Simulation summary

* gaseous InH(OEt), name: ethoxohydridoindium: PBE0-D3(BJ)//ωB97X-D3(BJ) (remark: not checked against measurements) vertical ionization energy 7.78 eV, adiabatic ionization energy 6.80 eV, vertical electron affinity 1.26 eV, adiabatic electron affinity 1.78 eV, anion vertical detachment energy 2.10 eV
* gaseous Fe(O2CH), name: (formato)iron: r2SCAN-D4//ωB97X-D3(BJ) (remark: not checked against measurements; a ground state's spin is unsure) vertical ionization energy 7.70 eV, adiabatic ionization energy 7.45 eV, vertical electron affinity 1.01 eV, adiabatic electron affinity 1.06 eV
* gaseous SiH3Br, name: bromosilane: ωB97M-V//ωB97X-D3(BJ) vertical ionization energy 10.78 eV, adiabatic ionization energy 10.47 eV
* gaseous TiOI2, name: diiodooxotitanium: ωB97M-V//ωB97X-D3(BJ) (remark: not checked against measurements) vertical ionization energy 9.91 eV, adiabatic ionization energy (the cation is rearranged) 9.36 eV, adiabatic electron affinity 3.03 eV
* gaseous InH2(NMe2), name: (dimethylamido)dihydridoindium: PBE0-D3(BJ)//ωB97X-D3(BJ) (remark: not checked against measurements) vertical ionization energy 7.73 eV, adiabatic ionization energy 7.25 eV, adiabatic electron affinity 0.47 eV, anion vertical detachment energy 1.15 eV
* gaseous Hf(MeCp)(NMe2)3, name: tris(dimethylamido)(methylcyclopentadienyl)hafnium: r2SCAN-D4//ωB97X-D3(BJ) (remark: not checked against measurements) vertical ionization energy 6.52 eV, adiabatic ionization energy 6.37 eV
* gaseous CF3CHO, name: trifluoroacetaldehyde: CCSD(T)//ωB97X-D3(BJ) vertical ionization energy 11.67 eV, adiabatic ionization energy 11.19 eV, adiabatic electron affinity 0.38 eV
* gaseous Ag(N2), name: (dinitrogen)silver: CCSD(T)//ωB97X-D3(BJ) (remark: not checked against measurements) vertical ionization energy 7.44 eV, adiabatic ionization energy 6.92 eV, vertical electron affinity 1.25 eV, adiabatic electron affinity 1.31 eV, anion vertical detachment energy 1.31 eV
* gaseous WO2(NH2), name: amidodioxotungsten: r2SCAN-D4//ωB97X-D3(BJ) (remark: not checked against measurements) vertical ionization energy 9.24 eV, adiabatic ionization energy 8.58 eV, vertical electron affinity 1.49 eV, adiabatic electron affinity 1.63 eV, anion vertical detachment energy 1.72 eV
* gaseous WF3Cl, name: chlorotrifluorotungsten: r2SCAN-D4//ωB97X-D3(BJ) (remark: not checked against measurements; a ground state's spin is unsure) vertical ionization energy 9.10 eV, adiabatic ionization energy 8.32 eV, vertical electron affinity 1.56 eV, adiabatic electron affinity 2.12 eV
* gaseous AlCl3(NHMe2), name: trichloro(dimethylamine)aluminium: PBE0-D3(BJ)//ωB97X-D3(BJ) (remark: not checked against measurements) vertical ionization energy 10.33 eV, adiabatic ionization energy (the cation is in loosely held pieces) 9.47 eV
* gaseous CuHF, name: fluorohydridocopper: PBE0-D3(BJ)//ωB97X-D3(BJ) (remark: not checked against measurements) vertical ionization energy 11.98 eV, adiabatic ionization energy (the cation is rearranged) 7.26 eV, vertical electron affinity 2.82 eV, adiabatic electron affinity 2.86 eV, anion vertical detachment energy 2.97 eV
* gaseous AlMeI, name: iodo(methyl)aluminium: B2GP-PLYP-D3(BJ)//ωB97X-D3(BJ) (remark: not checked against measurements) vertical ionization energy 7.49 eV, vertical electron affinity 1.18 eV, adiabatic electron affinity 1.70 eV, anion vertical detachment energy 2.06 eV
* gaseous CF3OO, name: trifluoromethylperoxyl radical: CCSD(T)//ωB97X-D3(BJ) (remark: not checked against measurements) vertical ionization energy 12.11 eV, adiabatic ionization energy (the cation is in loosely held pieces) 10.51 eV, vertical electron affinity 1.63 eV, anion vertical detachment energy 3.10 eV
* gaseous SnS2, name: tin disulfide: PBE0-D3(BJ)//ωB97X-D3(BJ) (remark: not checked against measurements) vertical ionization energy 9.53 eV, adiabatic ionization energy 9.52 eV, vertical electron affinity 1.06 eV, adiabatic electron affinity 2.32 eV, anion vertical detachment energy 3.05 eV
* gaseous NbO(OMe)3, name: trimethoxooxoniobium: r2SCAN-D4//ωB97X-D3(BJ) (remark: not checked against measurements) vertical ionization energy 9.32 eV, adiabatic ionization energy 9.26 eV, adiabatic electron affinity 0.05 eV, anion vertical detachment energy 1.01 eV
* gaseous Zn(OEt), name: ethoxozinc: B2GP-PLYP-D3(BJ)//ωB97X-D3(BJ) (remark: not checked against measurements) vertical ionization energy 8.27 eV, vertical electron affinity 1.39 eV, adiabatic electron affinity 1.65 eV, anion vertical detachment energy 1.88 eV
* gaseous Hf(O)H2, name: dihydridooxohafnium: PBE0-D3(BJ)//ωB97X-D3(BJ) (remark: not checked against measurements) vertical ionization energy 10.19 eV, adiabatic ionization energy (the cation is rearranged) 7.29 eV, vertical electron affinity 1.43 eV, adiabatic electron affinity 1.46 eV, anion vertical detachment energy 1.58 eV
* gaseous SiMe(NMe2)2, name: bis(dimethylamido)(methyl)silicon: r2SCAN-D4//ωB97X-D3(BJ) (remark: not checked against measurements) vertical ionization energy 6.31 eV, adiabatic ionization energy 5.23 eV, vertical electron affinity 0.04 eV, adiabatic electron affinity 0.78 eV, anion vertical detachment energy 1.34 eV
* gaseous W(C6H6)(CO)2, name: (benzene)dicarbonyltungsten: PBE0-D3(BJ)//ωB97X-D3(BJ) (remark: not checked against measurements) vertical ionization energy 7.00 eV, adiabatic ionization energy 6.86 eV, vertical electron affinity 1.19 eV, adiabatic electron affinity 1.47 eV, anion vertical detachment energy 1.90 eV
* gaseous NbH5, name: niobium pentahydride: ωB97M-V//ωB97X-D3(BJ) (remark: not checked against measurements) vertical ionization energy 11.17 eV, adiabatic ionization energy (the cation is rearranged) 7.71 eV, vertical electron affinity 1.43 eV, adiabatic electron affinity 1.75 eV, anion vertical detachment energy 1.95 eV
* gaseous GaF2(NH2), name: amidodifluorogallium: B2GP-PLYP-D3(BJ)//ωB97X-D3(BJ) vertical ionization energy 10.89 eV
* gaseous MoCp2F2, name: bis(cyclopentadienyl)difluoromolybdenum: ωB97M-V//ωB97X-D3(BJ) (remark: not checked against measurements) vertical ionization energy 6.71 eV, adiabatic ionization energy 6.38 eV, adiabatic electron affinity (the anion is rearranged) 1.14 eV, anion vertical detachment energy (the anion is rearranged) 2.70 eV
* gaseous MnCl(CO), name: carbonylchloromanganese: CCSD(T)//ωB97X-D3(BJ) (remark: not checked against measurements; spin-contaminated) vertical ionization energy 7.44 eV, adiabatic ionization energy 6.96 eV, vertical electron affinity 1.12 eV
* gaseous Mo(EtCp), name: (ethylcyclopentadienyl)molybdenum: ωB97M-V//ωB97X-D3(BJ) vertical ionization energy 5.92 eV
* gaseous SnCl3(acac), name: (acetylacetonato)trichlorotin: ωB97M-V//ωB97X-D3(BJ) (remark: not checked against measurements) vertical ionization energy 9.65 eV, adiabatic ionization energy 8.94 eV, vertical electron affinity 0.84 eV, adiabatic electron affinity 1.99 eV, anion vertical detachment energy 3.32 eV
* gaseous ZnMe(nPr), name: methyl(propyl)zinc: ωB97M-V//ωB97X-D3(BJ) vertical ionization energy 8.96 eV
* gaseous SiHF2I, name: difluoroiodosilane: ωB97M-V//ωB97X-D3(BJ) vertical ionization energy 10.36 eV, adiabatic ionization energy 9.94 eV
* gaseous NC4H8, name: the neutral radical of the pyrrolidino ligand: PBE0-D3(BJ)//ωB97X-D3(BJ) (remark: not checked against measurements) vertical ionization energy 8.99 eV, adiabatic ionization energy (the cation is rearranged) 5.30 eV, vertical electron affinity -0.04 eV, anion vertical detachment energy 0.66 eV
* gaseous GaH3(C2H4), name: (ethylene)trihydridogallium: B2GP-PLYP-D3(BJ)//ωB97X-D3(BJ) (remark: not checked against measurements) vertical ionization energy 10.42 eV, adiabatic ionization energy (the cation is rearranged) 7.92 eV, adiabatic electron affinity 0.47 eV, anion vertical detachment energy 1.83 eV
* gaseous TiMe, name: methyltitanium: r2SCAN-D4//ωB97X-D3(BJ) (remark: not checked against measurements) vertical ionization energy 6.63 eV, adiabatic ionization energy 6.59 eV, vertical electron affinity 0.53 eV, adiabatic electron affinity 0.54 eV, anion vertical detachment energy 0.56 eV
* gaseous GeCl3(NH2), name: aminotrichlorogermane: r2SCAN-D4//ωB97X-D3(BJ) (remark: not checked against measurements) vertical ionization energy 10.36 eV, adiabatic ionization energy 9.69 eV, adiabatic electron affinity 1.61 eV, anion vertical detachment energy 3.35 eV